First-principles data

r2SCAN gives a film, in (100) orientation, of AuNb₂ (about 8 Å thick, with zirconium in place of the outermost niobium) (remark: doubtful: the average over energy may be far from the value at the Fermi level itself, and can even change the other way) a density of states within about 0.2 eV of the Fermi level of 0.929 states/eV per atom. r2SCAN predicts that the (11-20) surface of Sc4Ag2ZnGa (R-3m) (7.1 Å film) has a density of states within about 0.2 eV of the Fermi level of 0.901 states/eV per atom. r2SCAN predicts that the (110) cubic WCaF₆ surface (Fm3̄m) (8.9 Å thick) has a surface energy of 0.45 J/m2. PBEsol gives SrAuAg2 (R3m) a lowest optical phonon at the zone centre (negative if imaginary) of 50.29 cm⁻¹.